Simulation summary

| compound | symmetry | measured | functional | result |
|---|---|---|---|---|
| (211) monoclinic SrCaTiGeO₆ surface | Pc, #7 | - | r2SCAN meta-GGA | specific surface energy 1.28 J m⁻² |
| tetragonal NiInGe (nickel indium germanide) | P4/mbm, #127 | - | r2SCAN meta-GGA | formation enthalpy -0.07 eV atom⁻¹ |
| cubic Os₂FeGe (osmium iron germanide) | Fm-3m, #225 | - | r2SCAN meta-GGA | magnetic moment 1.03 μB per atom |
| monoclinic Bi₃SbTe₆ | P2₁/m, #11 | - | HSE06, with r²SCAN's spin-orbit correction | computed band-gap energy (E_g) in the PV cell 0.56 eV |
| tetragonal intermetallic MgRu | P4/mmm, #123 | - | r2SCAN meta-GGA | formation enthalpy 0.16 eV atom⁻¹ |
| rhombohedral K₂Na₂CdP₂ (potassium sodium cadmium phosphide) | R-3m, #166 | - | HSE06, on r²SCAN's cells | rate of change of the HSE06 band gap with pressure 100 meV per GPa; HSE06 band gap volume deformation potential -1.96 eV |
| Ti2Mn3Al | P63/mmc | - | DFT (PBEsol) | ρ 6.21 g/cm3; energy relative to competing phases 9 meV atom⁻¹; DOS(E_F) 0.70 per eV per atom |
| (211) Au surface | - | Au (Fm-3m): work function 5.31 eV (photoelectric) | r2SCAN meta-GGA | vacuum work function 5.08 eV |